Within r2SCAN+D3(BJ), HfTiSSe₃ (P3m1, no. 156) is found to have a density of states within about 0.4 eV of the Fermi energy of 0.248 states/eV per atom.
Substitutional Ru on the Ni site (RuNi) in δ-Al₃Ni₂ (1 in 12) was studied in HSE06 hybrid DFT, where its density of states within about 0.4 eV of the Fermi energy equals 0.246 states/eV per atom.
Within HISS, intermetallic MoCuAl₁₀ (P1̄, no. 2) is found to have a density of states within about 0.4 eV of the Fermi energy of 0.392 states/eV per atom.
Fe₅Co₃B₈ (iron cobalt boride) (Pm, no. 6) was studied in r2SCAN+rVV10, where its density of states within about 0.4 eV of the Fermi energy equals 0.535 states/eV per atom, its spin polarization near E_F equals -26.38 % and its highest spin moment of any atom equals 2.093 μ_B.
Within r2SCAN meta-GGA, Ru₄NiAl₂Ge₃ (ruthenium nickel aluminum germanide) (Cm, no. 8) is found to have a density of states within about 0.4 eV of the Fermi energy of 0.373 states/eV per atom and an enthalpy of mixing ΔH_mix from the C2/m end members Ru₄NiGe₅ and Ru₄NiAl₅ of -47.59 meV atom⁻¹.
W3B (Cmcm) was studied in BEEF-vdW, where its density of states within about 0.4 eV of the Fermi energy equals 0.531 states/eV per atom.
TaSe₂ (tantalum selenide) (Cmce, no. 64) was studied in rev-vdW-DF2, where its density of states within about 0.4 eV of the Fermi energy equals 0.689 states/eV per atom.
Substitutional Si on the C site (Si(C)) in Zr₃V₃C (zirconium vanadium carbide) (Fd3̄m, no. 227) (1 in 4) was studied in r2SCAN meta-GGA, where its density of states within about 0.4 eV of the Fermi energy equals 1.225 states/eV per atom.
Substitutional Pt on the Ag site (PtAg) (13-fold site) in intermetallic AgCu₂ (C2/m, no. 12) (1 in 12) was studied in GGA-PBEsol, where its density of states within about 0.4 eV of the Fermi energy equals 0.298 states/eV per atom.
Within OFR2, As substituting for N in theta-TaN (P-6m2) (1 in 18) is found to have a density of states within about 0.4 eV of the Fermi energy of 0.055 states/eV per atom.
A neutral vacant N site (VN) in La₂YGaN (lanthanum yttrium gallium nitride) (P4/mmm, no. 123) (30-atom cell) was studied in GGA-PBEsol, where its density of states within about 0.4 eV of the Fermi energy equals 0.684 states/eV per atom.
Within HSE06 hybrid DFT, intermetallic ScMo₂Al₄ (I4/mmm, no. 139) is found to have a density of states within about 0.4 eV of the Fermi energy of 0.354 states/eV per atom.
Within DFT-LDA, La₂Ni₂GeSi (P4mm, no. 99) is found to have a density of states within about 0.4 eV of the Fermi energy of 0.820 states/eV per atom.
Within GGA-PBEsol, substitutional Ag on the Ti site (AgTi) in TiS (titanium sulfide) (P6₃/mmc, no. 194) (1 in 18) is found to have a density of states within about 0.4 eV of the Fermi energy of 0.604 states/eV per atom.
Substitutional In on the Bi site (InBi) (next to 8 Bi and 4 Ca) in intermetallic CaLaBi₆ (P4/mmm, no. 123) (1 in 24) was studied in r2SCAN meta-GGA, where its density of states within about 0.4 eV of the Fermi energy equals 0.550 states/eV per atom.
Within HSE06 hybrid DFT, substitutional Ga on the Zn site (GaZn) (next to 6 Pd and 8 Zn) in intermetallic Pd₂Zn₃ (R3̄m, no. 166) (1 in 21) is found to have a density of states within about 0.4 eV of the Fermi energy of 0.182 states/eV per atom.
Substitutional Ga on the Al site (GaAl) in intermetallic ScNiAl (P31m, no. 157) (1 in 9) was studied in GGA-PBEsol, where its density of states within about 0.4 eV of the Fermi energy equals 0.705 states/eV per atom.
Sr₃Ta₂TiO₉ (strontium tantalum titanium oxide) (P3̄m1, no. 164) was studied in vdW-DF-cx, where its density of states within about 0.4 eV of the Fermi energy equals 0.225 states/eV per atom.
Within r2SCAN+rVV10+SOC, TaNb7 (I4/mmm) is found to have a density of states within about 0.4 eV of the Fermi energy of 1.364 states/eV per atom.
Within DFT-LDA, substitutional Mg on the Al site (MgAl) in NiAs-type AlAs (1 in 18) is found to have a density of states within about 0.4 eV of the Fermi energy of 0.285 states/eV per atom.
intermetallic Mn₄FeNi₁₅ (P4/mmm, no. 123) was studied in optB86b-vdW, where its density of states within about 0.4 eV of the Fermi energy equals 1.021 states/eV per atom, its spin polarization near E_F equals 5.38 % and its highest spin moment of any atom equals 3.132 μ_B.
Pd substituting for Au in Sr4AuZn3 (Pmm2) (1 in 4) was studied in HSE06 hybrid DFT, where its density of states within about 0.4 eV of the Fermi energy equals 0.643 states/eV per atom.
A neutral Pt vacancy in BaPtZn3 (I4mm) (25-atom cell) was studied in r2SCAN+SOC, where its density of states within about 0.4 eV of the Fermi energy equals 0.503 states/eV per atom.
A neutral Hf antisite on the Zr site (HfZr) in Hf₂ZrAgN (hafnium zirconium silver nitride) (P4/mmm, no. 123) (30-atom cell) was studied in HSE06 hybrid DFT, where its density of states within about 0.4 eV of the Fermi energy equals 0.365 states/eV per atom.
Within DFT-LDA, In₅P₃As₂ (C2/m, no. 12) is found to have a density of states within about 0.4 eV of the Fermi energy of 0.482 states/eV per atom.
Within mBEEF, a neutral vacant Ir site (VIr) in intermetallic ZrIrGa₅ (P4/mmm, no. 123) (28-atom cell) is found to have a density of states within about 0.4 eV of the Fermi energy of 0.349 states/eV per atom.
Ca₂Rh₂Fe₂AsP₃ (C2, no. 5) was studied in r2SCAN meta-GGA, where its density of states within about 0.4 eV of the Fermi energy equals 0.479 states/eV per atom and its enthalpy of mixing ΔH_mix from the I4̄m2 end members CaRhFeP₂ and CaRhFeAs₂ equals 4.142 meV atom⁻¹.
Within GGA-PBEsol, a neutral Cr antisite on the Cu site (CrCu) in Zr₂CrIr₂CuAl₂ (P4̄m2, no. 115) (32-atom cell) is found to have a density of states within about 0.4 eV of the Fermi energy of 0.545 states/eV per atom, a spin polarization near E_F of -48.99 %, a total magnetic moment per cell of 10.54 μ_B and a highest spin moment of any atom of 3.027 μ_B.
B substituting for C (next to 3 Ta and 3 Ti) in TaTi2C3 (P-3m1) (1 in 12) was studied in HISS, where its density of states within about 0.4 eV of the Fermi energy equals 0.164 states/eV per atom.
Substitutional Nb on the W site (NbW) (site 1 of 5) in W₅GeSi₉ (I4mm, no. 107) (5% Nb) was studied in rev-vdW-DF2, where its density of states within about 0.4 eV of the Fermi energy equals 0.163 states/eV per atom.
Within r2SCAN+D3(BJ), La8Ge3Se5 (R-3m) is found to have a density of states within about 0.4 eV of the Fermi energy of 0.285 states/eV per atom.
Within r2SCAN meta-GGA, substitutional Gd on the Y site (GdY) in intermetallic Y₂ScGa₂ (P4/mbm, no. 127) (1 in 12) is found to have a density of states within about 0.4 eV of the Fermi energy of 0.864 states/eV per atom, a spin polarization near E_F of -2.00 %, a total magnetic moment per cell of 7.332 μ_B and a highest spin moment of any atom of 7.301 μ_B.